## Ag2GeS3 (Cmc21), (100) surface, 5.8 Å film
DFT-r2SCAN results
ionization energy: 5.85 eV

## Al1 Na1 Si1 (#129)
DFT (LDA) results
unit-cell parameter a: 4.069 angstrom
unit-cell edge length c: 7.187 angstrom
D_calc: 2.178 g cm⁻³
average nearest-neighbour interatomic distance: 2.710 angstrom
minimum interatomic distance: 2.541 angstrom
measured: a = 4.122, c = 7.363 Å (anti-PbFCl type, single crystal, single-crystal XRD)

## ordered Sn₀.₅Ge₀.₂₅Si₀.₂₅O₂ (#44)
MACE-MPA-0 (machine-learned potential) results
volume: 10.7 Å³ per atom

## Ba1 Se1 Te1 (#9)
DFT-PBE results
computed max. energy gap near EF: 0.443 eV
computed E_LUMO − E_HOMO: 0.443 eV

## 3R-indium monoselenide, atomically thin sheet, 1 layer thick
vdW-DF-cx results
energy of cleavage: 0.30 J/m^2

## Al1 As2 In5 P4 (#8), Sn_In defect (site 5 of 5), site fraction 1/15
DFT-PBE results
unit-cell parameter a: 15.60 angstrom
lattice constant b: 4.227 angstrom
unit-cell edge length c: 10.05 angstrom
doped-site bond distance d_avg, averaged over the 4 nearest neighbours: 2.647 angstrom
relative change in mean atomic volume: 0.926 %

## C4 Pb1 Si3(112̄0) slab (#156), 6.5 Å thick film
DFT-PBEsol results
electron affinity χ: 4.05 eV

## Bi3 Ga4 Sb1 (#107)
DFT-PBE results
volume: 27.2 Å³ per atom

## N5 Sc3 Y2 (#12), neutral Y_Sc defect (site 1 of 2), 30-atom simulation cell
DFT-PBEsol results
average nearest-neighbor outward relaxation at the defect site: 0.066 angstrom
largest atomic shift in the host crystal: 0.077 angstrom

## bismuth oxyselenide(101) slab (#139), 3.7 Å thick film
DFT-PBEsol results
electron affinity χ: 3.39 eV

## bismuth telluride (#166)
MS2 results
computed E_gap: 0.28 eV
measured: band gap 0.14 eV (rhombohedral)

## Co3Al2Fe (P-3m1)
MS2 results
remark: doubtful: it includes the strain energy of another functional's geometry
energy of mixing ΔE_mix (reference states: CoFe and CoAl, both in space group Pm3̄m): -16.90 meV/atom